With PET-OMat-S (machine-learned potential), we obtain for Al2 Mn3 Ta3 in R3m a lowest zone-center optical phonon frequency (negative if imaginary) of 86.24 cm-1.